DFT results

1. amorphous SiO2 on amorphous InGaZnO4, O atom (bonded to 1 N at 1.47 Å, 1 Ga at 1.93 Å and 1 In at 2.25 Å; bonded to the added N; 1.6 Å into the amorphous InGaZnO4 from the interface) at an O vacancy with added N (charge +1; 0.3 Å into the amorphous InGaZnO4 from the interface) in a stack: HSE06 ΔSCF (remark: atoms' shifts narrowly missed their lab check; one small model of the interface; includes a wider rearrangement of the stack) O 1s XPS peak shift toward higher binding energy from the average position inside the amorphous InGaZnO4 before the defect is introduced 1.58 eV
2. A-La2O3, pair made of Ge replacing La and Y replacing La, charge 0, spin 1/2, about Cs symmetry, nucleus: La with 7 O at 2.34 to 2.70 Å, 3.45 Å from the atom with the most spin, mean of 2 alike: r2SCAN on HSE06 geometries (remark: this charge is never the stable one; the isotropic part lacks core polarization) ¹³⁹La Fermi contact hyperfine coupling 17.0 MHz, anisotropic ¹³⁹La hyperfine coupling constant b (A∥ = a + 2b) 0.77 MHz
3. Ge(100)-(2×1)-H phase with all dimers doubly occupied as H–Ge–Ge–H, band of the skeletal bend at N bonded to two C and Ge (mixed with the skeletal bend at Ge bonded to three Ge and N; the higher in wavenumber of 2 such; one mode per cell) at the reacting site after the step Ge-H* + Hf(NEtMe)4 → Ge-NEtMe* + HfH(NEtMe)3, simulation cell of 1.3 nm²: DFT (PBEsol) (remark: not checked against measurements; the product may have lower forms) IIR per cell (E ⊥ surface) 0.0 km/mol
4. the reaction IrCl(CO)3* → Ir(CO)3* + Cl* on Ir(111) precovered with 5.8 CO per nm², 1.03 nm² cell: harmonic transition-state theory on optB88-vdW//rev-vdW-DF2 (remark: the same calculation in rev-vdW-DF2 missed its lab check on clean surfaces' barriers; the layer rearranges into a higher form than its reference, and a lower one may exist; may be too fast, as any rise to the separated fragments isn't counted) log10 of the forward rate coefficient in s⁻¹ at 200 °C 10.8, log10 of the forward rate coefficient in s⁻¹ at 300 °C 11.2, log10 of the forward rate coefficient in s⁻¹ at 400 °C 11.4, log10 of the reactive sticking coefficient at 300 °C, neglecting site blocking by the layer 0.0
5. (001)-oriented polar orthorhombic HfO2 (space group Pca2_1) between short-circuited (110)-oriented molybdenum electrodes, 8 cation planes thick, bcc Mo strained to fit the film, abrupt single-domain model, polarization counted from cubic fluorite, polarized from bottom to top, with one O moved from the film's outermost layer into the electrode at the bottom interface, one per 79 Å², neutral cell, planes counted from the interface that the polarization points away from: r2SCAN+rVV10 (remark: not checked against measurements) Bader charge averaged over the cations in cation plane 7 2.65 e, Bader charge averaged over the cations in cation plane 8 2.29 e
6. amorphous In-Zn oxide (In:Zn = 1:2), In atom (bonded to 6 O; 2.57 Å from the defect) at interstitial H (charge +1; as a hydroxyl; nearest metals Zn at 2.3 Å, Zn at 2.4 Å, Zn at 2.5 Å, In at 2.6 Å and Zn at 2.7 Å): HSE06 on r2SCAN geometries (remark: such values missed their lab check, which had only other elements; a learned potential made the glass; includes a lasting rearrangement of the glass) ¹¹⁵In NMR quadrupolar coupling parameter C_Q -104 MHz
7. Ruddlesden-Popper-type Sr5Ti4O13 in which Ti is partly replaced by Al and Nb (1 and 1, respectively, per 2 formula units), most stable ordering found, relaxed to zero stress, space group C2, a ≤ b in the undistorted Ruddlesden-Popper cell, single domain at 0 K, clamped lattice: DFT (PBEsol) (remark: the same calculation in r2SCAN+rVV10 missed its lab check) effective k value along b over ±1 MV/cm 123, field-induced polarization along b at 1 MV/cm 10.78 μC/cm², volumetric capacitive energy density at 1 MV cm⁻¹ along b 4.33 J/cm³
8. ZrC (space group Fm-3m), B migration by the interstitial mechanism: r2SCAN + harmonic transition-state theory (remark: not checked against measurements; most of the impurity would be trapped at vacancies, so a measured diffusivity would be lower) common logarithm of the diffusion constant in m² s⁻¹ at 100 °C -12.2, common logarithm of the diffusion constant in m² s⁻¹ at 400 °C -9.8, common logarithm of the diffusion constant in m² s⁻¹ at 800 °C -8.7, activation energy for diffusion from the Arrhenius slope at 400 °C 0.39 eV, log₁₀ of the diffusivity prefactor in m²/s at 400 °C -6.9
9. InP (space group F-43m, No. 216), P PKA, 4-fold coordinated by In, 144 atoms in the cell, 0 K, knock-on direction ≈3° from [-1-1-1] and 3° from an outward bond vector, In atom 2.5 Å ahead and 0.1 Å off that line: r2SCAN molecular dynamics (remark: not checked against measurements; may be off, as a trajectory didn't conserve energy well) TDE for any surviving defect 16.4 eV, TDE for Frenkel pair production (PKA or any other atom) 16.4 eV
10. clean Cu(110) single-crystal surface, ordered monolayer of the thiol C4H10S (R-SH → RS* + ½ H2, R = butyl), surface density 5.58 molecules per nm², 1 in each cell: rev-vdW-DF2 (remark: this kind of calculation missed its lab check; without the metal adatoms that real thiolates bind; such tilts were far too large) inclination of the molecular tails to the surface normal 26 deg
11. α-cristobalite SiO2(101) with 4.9 single silanols per nm², band of the torsion of OH bonded to Si (one mode per cell) at the reacting site after the step Hf-O-H* + SiMe3(NMe2) → Hf-O-SiMe3* + HNMe2 (earlier: HfCl4 binds at O-H and loses Cl as HCl, then H2O replaces the grafted group's Cl with OH, releasing HCl (three times)), 1.6 nm² cell: rev-vdW-DF2 (remark: not checked against measurements; another conformer than in r2SCAN+rVV10; the product may have lower forms) IIR per cell (E ⊥ surface) 6.5 km/mol
12. monoclinic ZrO2 (space group P21/c), Cr on Zr's site, charge +1, spin 1/2, about C1 symmetry, nucleus: O with 1 Cr at 1.84 Å and 2 Zr at 2.11 to 2.13 Å, 1.84 Å from the atom with the most spin: HSE06 hybrid DFT p-projected spin magnetization within the atom's PAW sphere -0.022 electrons